DFT results

An O atom (bonded to 2 In and 1 Ga; 2.85 Å from the defect) at interstitial H (charge -1; as H on metal; nearest metals In at 1.8 Å, Ga at 2.3 Å, In at 2.9 Å, In at 2.9 Å and In at 3.7 Å) in amorphous In-Ga-Zn oxide (In:Ga:Zn = 10:1:1) was studied in HSE06 on r²SCAN geometries (remark: such values missed their lab check; a learned potential made the glass; usually not the lowest form at this charge), where its C_Q (e²qQ/h) of ¹⁷O equals -4.37 MHz.

Within r²SCAN+rVV10, the reaction O-H* + (O)2Ta(NMe2)3* → (O)3Ta(NMe2)2* + HNMe2 (later ligand exchange; following O-H* + Ta(NMe2)5 → O-Ta(NMe2)4* + HNMe2 and then O-H* + O-Ta(NMe2)4* → (O)2Ta(NMe2)3* + HNMe2; the grafted Ta is bonded to two O of the surface) on amorphous SiO2 with 4.1 OH per nm² (1.45 nm² cell) (remark: one patch of a glass that a learned potential made) is found to have a ΔE$_{ZPE}$ for the activation barrier of -0.09 eV and a ΔZPE of the reaction to the separated products of 0.04 eV.

Within r²SCAN+rVV10, (1,3-cyclohexadiene)(methylcyclopentadienyl)iridium adsorbed on Ir(111), with a quarter layer of O in fcc hollows (2×2) (coverage 0.98 per nm², intact) (remark: partly dissociated, with a bond stretched by over 18%; a bond of the surface opens) is found to have a maximum adsorption-induced C–H bond length change of 0.011 Å.

HCOOH* dissociation into CHOH* + O* on the Ru(0001) surface at an acac coverage of 2.5 nm⁻² (1.59 nm² cell, acac: acetylacetonate) was studied in rev-vdW-DF2 (remark: not checked against measurements), where its ΔE of reaction with adsorbates at infinite separation equals -0.64 eV.

An O atom (of a hydroxyl; neighbours Zn at 2.03 Å (which has 4 O), Ga at 2.09 Å (5 O), Zn at 2.09 Å (4 O); H at 0.973 Å; 0.97 Å from the defect) at interstitial H (charge +1; as a hydroxyl; nearest metals Ga at 2.3 Å, Zn at 2.5 Å, Zn at 2.5 Å, Ga at 2.9 Å and Ga at 3.1 Å) in amorphous Ga-Zn-O with Ga:Zn = 2:1 was studied in r²SCAN ΔSCF (remark: a learned potential made the glass; without the cell's charged background, about 0.2 eV higher per unit of positive charge), where its O 1s BE shift vs. mean O BE of the defect-free film equals 1.84 eV.

Within HSE06 on r²SCAN geometries, an O atom (bonded to 3 Ga; 2.65 Å from the defect) at an O vacancy (charge 0; the missing O was bonded to 3 Ga; nearest metals Ga at 1.4 Å, Ga at 1.7 Å, Ga at 2.1 Å, Ga at 3.1 Å and Ga at 3.6 Å) in amorphous In-Ga-O with In:Ga = 1:5 (remark: such values missed their lab check; a learned potential made the glass) is found to have a C_Q (e²qQ/h) of ¹⁷O of 3.98 MHz.

Within LAK ΔSCF on r²SCAN geometries, an N atom (bonded to 4 Ti at 1.99 to 2.19 Å; 3.6 Å from the defect's centre; in the electrode's outer plane) at interstitial O (2.5 Å into the monoclinic ZrO2(010) from the electrode's outer plane) in a stack of m-phase ZrO$_{2}$(010) film between TiN(001) contacts with 5.5 added oxygen atoms per square nanometer (remark: atoms' shifts narrowly missed their lab check; one small model of the interface; includes a wider rearrangement of the stack; atoms move off their sites) is found to have a N 1s BE (vs. E$_{F}$, calibrated to one measured line) of 396.07 eV and a N 1s XPS chemical shift from the mean line of the electrode interior in the defect-free stack of -1.05 eV.

The reaction O-H* + (O)2Zr(NMe2)2* → (O)3Zr(NMe2)* + HNMe2 (later ligand exchange; following O-H* + Zr(NMe2)4 → O-Zr(NMe2)3* + HNMe2 and then O-H* + O-Zr(NMe2)3* → (O)2Zr(NMe2)2* + HNMe2; the grafted Zr is bonded to two O and one OH of the surface) on hydroxylated α-phase Al$_{2}$O$_{3}$(0001) at 15.3 bridging OH per nm² (1.37 nm² cell) was studied in r²SCAN+rVV10, where its highest occupied orbital energy E$_{HOMO}$ of the unreacted slab (vacuum level at zero) equals -4.35 eV, its pre-reaction slab LUMO (vs. vacuum) equals -0.90 eV and its change in outward electric dipole moment per cell on forming the activated complex from the unreacted surface equals 0.13 e Å.

Within ωB97M-V//ωB97X-D3(BJ), the gas-phase abstraction SiCl4 + GeH3 → SiCl3 + GeH3Cl is found to have a κ$_{Eck}$ at 100 °C for the highest-lying TS of 1.1, a κ$_{Eck}$ at 200 °C for the highest-lying TS of 1.1, a κ$_{Eck}$ at 300 °C for the highest-lying TS of 1 and a κ$_{Eck}$ at 400 °C for the highest-lying TS of 1.

Within r²SCAN+rVV10, an M-phase (P21/c) Hf$_{0.5}$Zr$_{0.5}$O$_{2}$ (110) film with 8 layers of metal ions and vacuum on both sides (Hf and Zr in alternate planes, with 1 HF taken up on each face per 38 Å² cell) (remark: not checked against measurements; sensitive to the arrangement of H) is found to have a deviation of the cation interplanar spacing d_7,8 from its bulk value (planes indexed from the higher-vacuum-level surface) of -7.5 %.

Pca2₁ Hf$_{0.5}$Zr$_{0.5}$O$_{2}$ with 3.12% Be on cation sites, compensated by vacancies on 1.56% of O sites ((111) film at +2% biaxial strain, one quasi-random Zr16Hf15BeO63 cell, uniform polarization reversal through the tetragonal structure) was studied in r²SCAN+rVV10 (remark: not checked against measurements), where its energy barrier for polarization reversal equals 34.2 meV per formula unit, its energy of the switched state relative to the initial state, with the dopant sites unchanged equals 25.0 meV per formula unit, its spontaneous polarization P$_{s}$ (half the switched charge along c) equals 39.4 μC/cm² and its spontaneous polarization P$_{s}$ perpendicular to the film plane equals 22.4 μC/cm².

Within r²SCAN-D4/SMD//B3LYP-D4, the aqueous oxidation of the Ge-Si bond of Ge(SiH3)3-SiH3 (a cluster model of SiGe) by H2O2 with NH3 (3 further explicit waters, etchant at 1 mol/L, its parts already together, an alternative to the lowest path found, multistep oxidation) (remark: this method missed its lab check; ωB97M-V's barriers for Ge and SiGe are far above those from measured etch rates) is found to have a ΔG‡ at 25 °C (maximum rise in G from the reactants or any prior minimum) of 57.4 kJ mol⁻¹.

Within r²SCAN, an O atom (bonded to 3 In; 3.45 Å from the defect) at interstitial H (charge -1; as a hydroxyl; nearest metals Ga at 2.3 Å, Ga at 2.4 Å, In at 2.8 Å, In at 3.0 Å and In at 3.1 Å) in amorphous In-Ga-O with In:Ga = 3:1 (remark: such values missed their lab check; a learned potential made the glass; it may ionize in a larger cell; metals trap two of the electrons, and in HSE06 such forms are almost never as stable as charge +1) is found to have a C_Q (e²qQ/h) of ¹⁷O of 5.05 MHz and a η$_{Q}$ of 0.34.

Within HSE06, the Si_W-V_S defect pair in a free-standing 2H-WS$_{2}$ monolayer is found to have a stable defect charge q (E$_{F}$ = midgap) of 0.00 e, a most positive stable charge state of 1 e and a stable charge state, min. of -1 e.

the reaction Rh(EtCp)(CO)2* + O* → Rh(cyclo[C(CHCH3)CHCHCHCH])(CO)2* + OH* on Rh(111) precovered with 7.6 O per nm² (1.57 nm² cell) was studied in RPBE//rev-vdW-DF2 (remark: the layer has a lower arrangement that the search missed; the layer rearranges into a higher form than its reference, and a lower one may exist; the search may have missed a lower arrangement of the layer; the clean surface's cell may differ in width), where its transition-state energy relative to that on the clean surface, both referenced to the gas phase equals 2.00 eV.

the gas-phase ligand exchange B(CH2CH3)(CH3)2 + Zn(C2H5)2 → B(CH2CH3)2(CH3) + Zn(C2H5)(CH3) was studied in ωB97M-V//ωB97X-D3(BJ), where its κ$_{Eck}$ at 100 °C for the highest-lying TS equals 1, its κ$_{Eck}$ at 200 °C for the highest-lying TS equals 1, its κ$_{Eck}$ at 300 °C for the highest-lying TS equals 1 and its κ$_{Eck}$ at 400 °C for the highest-lying TS equals 1.

A free-standing (01-12) nanofilm (thickness 0.63 nm) of Pt$_{2}$Al$_{3}$ [P-3m1] (9 atomic layers) was studied in RPBE on rescaled r²SCAN geometries, where its density of states at the Fermi level equals 0.369 states/(eV atom).

Within HSE06 on r²SCAN+rVV10 geometries, planar-constrained hexagonal h-ZnO with 25% of the cations replaced by Li and 25% by Ga (stress-free, one quasi-random Zn24Li12Ga12O48 cell) (remark: not checked against measurements) is found to have a VBO vs. wurtzite phase, anion-site alignment of 0.25 eV and a shift of the conduction band minimum from its wurtzite-phase value, referenced to the anions of 0.06 eV.

Within r²SCAN with semicore states, an O atom (bonded to 1 In, 1 Ga and 2 Zn at 1.87 to 2.30 Å) in amorphous In-Ga-Zn oxide (In:Ga:Zn = 1:1:2) (defect-free, quenched sample 7) (remark: such values missed their lab check; a learned potential made the glass) is found to have a C_Q (e²qQ/h) of ¹⁷O of -3.19 MHz.

Within B3LYP-D4/C-PCM, the second intermediate in the aqueous cleavage of the Si-O bond of Si(OH)3-OB(OH)3⁻ (a cluster model of borosilicate glass) by HF2⁻ with NH4⁺ (3 further explicit waters, etchant at 1 mol/L, its parts already together, associative path; at this point: adduct) is found to have a Si-O bond distance (bond to the leaving group) of 2.047 Å, a Si–F distance to the incoming group of 1.681 Å and an angle of the new bond relative to the bond to the leaving group of 177 °.

A complex of a C-on-Si antisite and substitutional F on the C site in 4H-SiC [P6$_{3}$mc] (on the hexagonal site of Si and the quasi-cubic site of C, net spin 0 μB at charge +3 and 1 μB at charge +2, in a metastable form at charge +3) was studied in r²SCAN (remark: such values missed their lab check), where its E(q = +3, R$_{eq}$ of q = +2) − E(q = +3, R$_{eq}$ of q = +3) equals 0.34 eV, its mean number of phonons emitted (Huang–Rhys factor) on relaxing in charge state +3 from the charge +2 geometry equals 4.0, its effective phonon energy at charge +3, +3/+2 configuration coordinate equals 76 meV, its E(q = +2, R$_{eq}$ of q = +3) − E(q = +2, R$_{eq}$ of q = +2) equals 0.32 eV, its mean number of phonons emitted (Huang–Rhys factor) on relaxing in charge state +2 from the charge +3 geometry equals 3.9 and its effective phonon energy at charge +2, +3/+2 configuration coordinate equals 73 meV.

Within r²SCAN, substitutional vanadium on the Ru site in RuAl [Pm-3m] is found to have a Bader charge on V of 0.81 e, a magnetic moment on the V atom of 0 μB, a trace of the relaxation volume tensor of 2.8 Å3, a shortest V-Ru interatomic distance of 2.52 Å and a shortest V-Al interatomic distance of 2.63 Å.

An O atom (neighbours Ga at 1.84 Å (which has 4 O), Zn at 1.84 Å (3 O), Ga at 1.87 Å (4 O); 3.2 Å from the defect) at an O vacancy (charge +2; the missing O was bonded to 2 Ga and 1 Zn; nearest metals Ga at 1.8 Å, Zn at 1.9 Å, Ga at 2.7 Å, In at 3.1 Å and Zn at 3.1 Å) in amorphous InGaZnO_x (In/Ga/Zn molar ratio 1/3/6) was studied in HSE06 on r²SCAN geometries (remark: such values missed their lab check; a learned potential made the glass), where its C_Q (e²qQ/h) of ¹⁷O equals 5.81 MHz and its η$_{Q}$ equals 0.57.

Within r²SCAN, one additional O atom incorporated in an amorphous W$_{50}$Si$_{20}$N$_{30}$ matrix (mean over cells, at the most stable site) (remark: a learned potential made the glass) is found to have a shortest O–host distance of 1.88 Å and a number of host atoms coordinating O of 3.3.

The H interstitial in zircon-type ZrSiO$_{4}$ (net spin 0 μB at charge +1 and 1 μB at charge 0) was studied in HISS (remark: one charge is never the lowest (negative U); such values missed their lab check), where its FWHM at 0 K of the luminescence from hole capture by a centre of charge 0 equals 0.60 eV.

An I atom (bonded to Zn of the surface; accepting an H bond from O; one of 2 alike) of reacted SiH2I2 (split into SiH2 (on O) and 2 × I (on Zn)) on hydroxylated wurtzite ZnO(0001), with 5.6 bridging OH per nm² (coverage 0.92 per nm²) was studied in HSE06 ΔSCF on r²SCAN+rVV10 geometries (remark: its lab check passed, but had no case like this; the slab has an unscreened polarization field; the slab's own field lowers the top's lines by roughly 0.2 eV against the substrate's; other products may be lower), where its I 3d5/2 BE (vs. E$_{vac}$ of the adsorbate-free surface, one-point calibration to experiment) equals 622.46 eV.

Within PBEsol on HSE06 geometries, substitutional Se on the N site in w-AlN (charge 0, spin 1/2, about Cs symmetry, nucleus: Al with 4 N at 1.86 to 1.90 Å, 4.96 Å from the atom with the most spin, mean of 2 alike) (remark: the sign means little, as η is near 1) is found to have an aluminum-27 nuclear quadrupole coupling eQV_zz/h of 2.08 MHz.

the gas-phase ion-pair formation e⁻ + Co(vtms)(CO)2(NO) → Co(vtms)(CO)(NO)⁻ + CO⁺ + e⁻ (vtms: vinyltrimethylsilane) was studied in B2GP-PLYP-D3(BJ)//ωB97X-D3(BJ) (remark: not checked against measurements; the double hybrid and the other functionals disagree), where its thermochemical threshold E$_{th}$(0 K) equals 14.94 eV.

Within PBEsol ΔSCF on r²SCAN+rVV10 geometries, a C atom (in a molecule with no bond to the surface; bonded to H and 2 N; C-N 1.32 to 1.34 Å) of intact adsorbed 1,2,4-triazole on Si(100)-(2×1) slab with one OH at the same end of every dimer in a row and one H at the opposite end (coverage 0.85 per nm²) (remark: the surface is metastable, as it has a lower form) is found to have a C 1s BE (vs. E$_{vac}$ of the adsorbate-free surface, one-point calibration to experiment) of 291.41 eV.

An O atom (bonded to 3 In and 1 Zn; 2.72 Å from the defect) at interstitial H (charge -1; as H on metal; nearest metals In at 1.9 Å, In at 2.0 Å, Zn at 2.3 Å, Zn at 2.8 Å and In at 3.2 Å) in amorphous InGaZnO_x (In/Ga/Zn molar ratio 3/1/2) was studied in HSE06 on r²SCAN geometries (remark: such values missed their lab check; a learned potential made the glass; usually not the lowest form at this charge), where its C_Q (e²qQ/h) of ¹⁷O equals 3.98 MHz.

Within r²SCAN+rVV10, SiH2Cl2 adsorbed on bare RuO2(110) (coverage 0.85 per nm², intact) (remark: this method missed its lab check; the slab's magnetism is unchecked; the slab's magnetism is probably much exaggerated; at best metastable, as a reacted form is lower in r2SCAN+rVV10) is found to have an adsorption energy (negative if bound) of -1.34 eV.

Within r²SCAN, an O atom (bonded to 1 In and 2 Zn; 3.78 Å from the defect) at an O vacancy holding one H (charge -1; as H on metal; the missing O was bonded to 1 In, 1 Ga and 1 Zn; nearest metals Ga at 1.8 Å, Zn at 1.9 Å, Zn at 2.5 Å, In at 2.7 Å and Ga at 3.6 Å) in amorphous InGaZnO_x (In/Ga/Zn molar ratio 2/1/2) (remark: such values missed their lab check; a learned potential made the glass; it may ionize in a larger cell; metals trap two of the electrons, and in HSE06 such forms are almost never as stable as charge +1) is found to have a C_Q (e²qQ/h) of ¹⁷O of 5.47 MHz and a η$_{Q}$ of 0.42.